Simulation summary

Within LAK on r2SCAN geometries, an In atom (bonded to 6 O; 2.95 Å from the defect) at an O vacancy holding one H (charge +1; as H on metal; the missing O was bonded to 4 In; nearest metals In at 1.9 Å, In at 2.1 Å, In at 2.4 Å, In at 2.6 Å and In at 3.3 Å) in a-In-Zn-O (cation ratio In:Zn = 2:1) (remark: such values missed their lab check, which had only other elements; a learned potential made the glass) is found to have a ¹¹⁵In C_Q of 206 MHz.
Within LAK on r2SCAN geometries, an In atom (bonded to 6 O; 3.30 Å from the defect) at an O vacancy (charge +2; the missing O was bonded to 3 In and 1 Ga; nearest metals In at 1.9 Å, In at 2.2 Å, Ga at 2.4 Å, In at 2.6 Å and In at 3.3 Å) in a-In-Ga-O (cation ratio In:Ga = 3:1) (remark: such values missed their lab check, which had only other elements; a learned potential made the glass) is found to have a ¹¹⁵In C_Q of 296 MHz.
Within LAK on r2SCAN geometries, an In atom (bonded to 6 O; 3.62 Å from the defect) at two interstitial H from a split H2 (charge 0; as one H on metal and a hydroxyl; the metals nearest to either H are In at 1.9 Å, In at 2.1 Å, In at 2.6 Å, In at 2.6 Å and In at 3.1 Å) in a-In2O3 (remark: such values missed their lab check, which had only other elements; a learned potential made the glass; includes a lasting rearrangement of the glass) is found to have a ¹¹⁵In C_Q of -109 MHz.